r²SCAN+rVV10 gives Re_ad on free-standing ML 2H-MoS2 a lowest-energy charge state for a mid-gap Fermi level of 0.00 e. r²SCAN+rVV10 predicts that the band of the C-C stretch of CH2 bonded to two C (mixed with the bend of CH bonded to two C and Ir; 2 modes per cell) at the reacting site after the step O-H* + Ir(MeCp)(chd) → O-Ir(chd)* + MeCpH (chd = 1,3-cyclohexadiene) on α-cristobalite SiO2(101) with a single-silanol density of 4.9 nm⁻² (1.6 nm² cell) (remark: the product may have lower forms) has a mean bond length ⟨r⟩ of the stretching bonds of 1.518 Å, an axial component of the bond's Cartesian interatomic force constant of 18.0 eV/Å² and a weight of the assigned motion in the band of 39 %. rev-vdW-DF2 predicts that an ordered monolayer of the carboxylic acid C12H25NO2 (R-COOH → RCOO* + ½ H2, R = 11-aminoundecyl) on bare Rh(111) (4.6 molecules per nm², 2 per cell) (remark: this kind of calculation missed its lab check; such changes were mostly too negative) has a change in work function after coating (Δφ) of -2.32 eV. DFT-HSE06 predicts that F on O's site next to Hf on Y's site in cubic Y2O3 (space group Ia-3) (charge -2, spin 1, on the Y site with 6 O at a mean 2.28 Å, about C1 symmetry, nucleus: Y with 5 O at 2.23 to 2.38 Å, with the most spin) has a N↑ − N↓ in the atom's Voronoi cell of 0.211 electrons, a PAW-sphere s spin population of the atom of 0.010 electrons, a site-projected net spin of p character (PAW sphere) of 0.039 electrons, a d-orbital spin population in the atom's PAW sphere of 0.090 electrons and an atomic f spin population ρf (PAW sphere) of 0.005 electrons. ωB97M-V//ωB97X-D3(BJ) gives the reactant complex of the gas-phase abstraction Cu(acac)2 + O → Cu(CH3C(O)CHC(CH2)O)(acac) + OH (quartet; acac: acetylacetonate) (remark: not checked against measurements) a ΔH(298 K) relative to separated reactants of -9.6 kJ/mol. r²SCAN ΔSCF predicts that the O atom (of those within 4 Å) whose 1s level changes most at an O vacancy (charge +2) in a-InGaZnO4 (low density, 5.53 g/cc) (remark: not checked against measurements; a learned potential made the glass; without the cell's charged background, about 0.2 eV higher per unit of positive charge; some sites include a lasting rearrangement of the glass) has an O 1s core-level shift (CLS) averaged over 33 sites and referenced to the mean O binding energy in the defect-free film of 0.44 eV, an O 1s core-level binding energy shift relative to the O average in the defect-free film (minimum over 33 sites) of -0.92 eV, an O 1s chemical shift with respect to the average O 1s binding energy in the defect-free film, highest of 33 sites of 1.53 eV and a site-averaged oxygen 1s core-electron binding energy shift (ΔCEBE) for the 3 sites bonded to 1 gallium and 3 zinc atoms, relative to the oxygen mean in the defect-free film of 0.77 eV. r²SCAN+rVV10 gives Al/W co-substituted Pca2₁ HfO2 (Al on 12.5% of cation sites, W on 6.25% of cation sites) (stress-free, one quasi-random Hf26Al4W2O64 cell, single domain, axis 1 the long one and 3 along the polarization as counted from fluorite) (remark: not checked against measurements) a stress-form piezoelectric constant (e33) of -2.07 C/m², a stress-form piezoelectric constant (e31) of -3.41 C/m², a stress-form piezoelectric constant (e32) of -2.15 C/m², a stress-form piezoelectric constant (e15) of -0.64 C/m² and a stress-form piezoelectric constant (e24) of 0.55 C/m². r²SCAN+rVV10//rev-vdW-DF2 gives the reaction Ir(C2H4)2(acac)* → Ir(C2H4)2* + acac* on Ir(211) precovered with 6.6 CH3 per nm² (1.82 nm² cell, acac: acetylacetonate) (remark: the same calculation in rev-vdW-DF2 missed its lab check on clean surfaces' barriers; the barrier may be far too high, as the path may not begin at the reactant's lowest pose; any barrier to entering the layer is left out; DFT didn't follow the whole path) a saddle-point energy with respect to the gaseous reactant of -0.44 eV.